With r²SCAN, we obtain for S segregated to the coincidence interface between Cu(111) and W(110) (substituting on the most compressed Cu site, one solute atom per 1.11 nm², matched at 10:8 surface cells, rotated by 5.3°, W strained by -0.3% and -2.3%) (remark: not checked against measurements; an idealized interface, with no sites tried inside the W) an E_seg vs. substitutional solute in bulk Cu (E_seg < 0: segregation favored) of -0.08 eV. Calculations on Rh segregant at the coincidence interface between Cu(111) and β-Si3N4(0001) (most stable interstitial site, one solute atom per 0.50 nm², matched at 9:1 surface cells, rotated by 0°, Si3N4 strained by -0.3% and -0.3%) with r²SCAN (remark: not checked against measurements; an idealized interface, with no sites tried inside the Si3N4) yield an E_seg vs. substitutional solute in bulk Cu (E_seg < 0: segregation favored) of 0.65 eV. With PBEsol, we obtain for Mo segregated to the coincidence interface between Cu(111) and Ru(0001) (one solute atom per 0.72 nm², matched at 13:12 surface cells, rotated by 16.1°, Ru strained by -2.7% and -2.7%) (remark: not checked against measurements; an idealized interface, with no sites tried inside the Ru) a segregation energy at the most stable site, relative to a substitutional site in bulk Cu (negative = favorable segregation) of -1.21 eV. Calculations on the Pt atom at the Cu/Ta2N coincidence interface with Cu(111) parallel to Ta-terminated trigonal Ta2N(0001) (one solute atom per 0.72 nm², matched at 13:9 surface cells, rotated by 13.9°, Ta2N strained by -1.2% and -1.2%) with r²SCAN (remark: not checked against measurements; an idealized interface, with no sites tried inside the Ta2N) yield a segregation energy at the most stable site, relative to a substitutional site in bulk Cu (negative = favorable segregation) of -0.33 eV. Calculations on Li at the Σ5 (310)[001] symmetric tilt grain boundary in fcc Cu (one solute atom per 0.81 nm²) with r²SCAN (remark: this method missed its lab check) yield a segregation energy at the most stable site, relative to a substitutional site in bulk Cu (negative = favorable segregation) of -0.47 eV. Calculations on Mg at the coherent interface of Cu(111) with two sheets of h-BN (one solute atom per 0.66 nm², matched at 1:1 surface cells, rotated by 0°, BN strained by 0.7% and 0.7%) with rev-vdW-DF2 (remark: not checked against measurements; an idealized interface, with no sites tried inside the BN) yield a segregation energy at the most stable site, relative to a substitutional site in bulk Cu (negative = favorable segregation) of -0.45 eV.